First-principles data

Au2In [I4/mmm], same cell size and shape as Au2Al | mBEEF | density of states within about 0.2 eV of the Fermi level 0.232 states/eV per atom | mean Fermi velocity 12.68 10⁵ m/s